With r2SCAN+U, we obtain for monoclinic SrCrO3 (P2_1/m) an effective mass of electrons of 31.00 m_e. Calculations on orthorhombic ZnAlMoO4 (Cmcm) with r2SCAN+U yield a VB1–VB2 splitting in the spin channel of the VBM of 0.00 eV. Calculations on triclinic C28H26N4NiO10 (P-1) with r2SCAN+rVV10 shifted to the HSE06 gap yield a refractive index at 589 nm in a direction 39° from the b axis of 1.65, a principal index of refraction at λ = 589 nm with vibration direction 49° from c of 1.71 and a refractive index at 589 nm in a direction 34° from the a axis of 1.92. Calculations on rhombohedral Li3CrCl6 (R-3) with r2SCAN+U yield a Cr 3d electron count per atom (filled states) of 4.4, a centre of gravity of the occupied Cr 3d states with respect to the top of the valence band of -1.86 eV, a Cl 3p electron count per atom (filled states) of 5.6 and a centre of gravity of the occupied Cl 3p states with respect to the top of the valence band of -1.61 eV. With DFT-r2SCAN, we obtain for orthorhombic Pb(SCN)Cl (Pnma) an electron effective mass for density of states calculations of 2.0 m_e, an effective density of states in the conduction band at 300 K of 7.3e+19 cm⁻³, an energy separation to the next conduction band of 0.03 eV, an effective mass of holes of 1.6 m_e, a mdh* of 1.8 m_e and a Nv at 300 K of 6.1e+19 cm⁻³. Calculations on Na3Cr(PO4)2 (C2/m) with r2SCAN+U yield a bulk modulus B0 of 92 GPa. With DFT-r2SCAN, we obtain for orthorhombic TiAlSi (Cmcm) (remark: metallic, and in good metals electrons carry most of the heat) a κel at 300 K from the Wiedemann–Franz relation of 52 W/mK, a bulk-to-shear modulus ratio of 1.29, a longitudinal wave speed cL of 8.24 km/s, a sound velocity vT (shear mode) of 5.09 km/s, an average speed of sound of 5.61 km/s, a TD of 679 K and a theoretical minimum κL of 1.7 W/mK. Calculations on trigonal RaFeOsO6 (P312) with r2SCAN+U yield a shortest Os–O distance of 1.88 angstrom, a shortest Fe–O distance of 2.00 angstrom and a shortest Ra–O distance of 2.80 angstrom. Calculations on WPd3Cu2 (P4/mmm) with DFT-r2SCAN yield an elastic stiffness C11 of 330 GPa, an elastic stiffness C12 of 115 GPa, an elastic stiffness C13 of 174 GPa, an elastic stiffness C33 of 229 GPa, an elastic stiffness C44 of 117 GPa and an elastic stiffness C66 of 59.9 GPa. With DFT-r2SCAN, we obtain for LaPd2Al4Si (P4/nmm) a magnitude of CQ(Al) of 5.93 MHz, a highest Al NQR frequency of 1.71 MHz, an electric field gradient Vzz at Si of -1.64 ×10²¹ V/m² and an EFG asymmetry (Si) of 0.00. Calculations on rhombohedral Mg12RuIn6 (R-3) with DFT-r2SCAN yield a cell volume per atom of 21.8 Å³ per atom. With r2SCAN+U, we obtain for monoclinic FrCoVF6 (C2/m) a cobalt site moment of 2.63 Bohr magnetons. Calculations on Ba2MgAl3Ge4 (P-4m2) with DFT-r2SCAN yield a density of electronic states at εF of 0.27 per eV per atom. With DFT-r2SCAN, we obtain for orthorhombic HfIrGa2 (Cmcm) a σ_abs/V for a small spherical nanoparticle in water at λ = 400–700 nm of 14 μm²/μm³ and a σ_abs/V for a small spherical nanoparticle in water at λ = 700–1350 nm of 4.8 μm²/μm³. Calculations on rhombohedral BiRuF6 (R-3) with r2SCAN shifted to the HSE06 gap yield an index of refraction at 589 nm for light polarized perpendicular to the c-axis of 1.75 and an index of refraction for c-polarized light (589 nm) of 1.77. Calculations on monoclinic Cr3FeAs4 (P2/m) with DFT-r2SCAN yield a ⟨V_Bader⟩(Cr) of 11.0 Å3, a ⟨V_Bader⟩(Fe) of 11.4 Å3 and a ⟨V_Bader⟩(As) of 22.1 Å3.